Task: estimate the GGA-PBEsol result for ScPdSn (P-62m, hexagonal) (ε_[0001] = +2%, uniaxial).
Answer: calculated bandgap 0.00 eV

Experiment gives S (native sulfur, Fddd) at ambient pressure a band gap of 2.6 eV (approximate).
Q: What does rev-vdW-DF2 give for S (P-1, triclinic) (at 1.5 gigapascals)?
A: The calculated bandgap is 1.90 eV.

As measured, Cu2CdSnSe4 (I-42m) has a band gap of 0.9 eV.
Task: estimate the HSE result for kesterite Cu2CdSnSe4 (I-4).
Answer: calculated bandgap 0.74 eV

Q: What does HSE give for CoRh3P4S4 (R3, rhombohedral)?
A: The calculated bandgap is 2.15 eV.

Task: estimate the vdW-DF-C09 result for SnGeSTe (Pm) (-3% uniaxial strain along [010]).
Answer: calculated bandgap 0.28 eV

Task: estimate the GGA-PBEsol result for Mo2VCr2N5 (R3m, rhombohedral) (remark: doubtful).
Answer: calculated bandgap 0.00 eV

Task: estimate the GGA-PBEsol result for CaHF (P4/nmm, tetragonal).
Answer: calculated bandgap 2.44 eV

Task: estimate the WC result for Mn2Al (I4/mmm, tetragonal).
Answer: calculated bandgap 0.00 eV

Task: estimate the BEEF-vdW result for Ta2RhAuCo2Cd2 (P-4m2, tetragonal) (under biaxial strain of +3% in the (110) plane, other dimensions fixed).
Answer: calculated bandgap 0.00 eV

Q: What does r²SCAN give for Ta2Nb7 (C2/m, monoclinic)?
A: The calculated bandgap is 0.00 eV.

Task: estimate the GGA-PBEsol result for Ta2NbIr3Ga3 (Amm2) (on the lattice of Ta2NbIr3Al3).
Answer: calculated bandgap 0.00 eV

Task: estimate the RS-DDH result for Rb2LiAuH6 (I4/mmm, tetragonal).
Answer: calculated bandgap 4.44 eV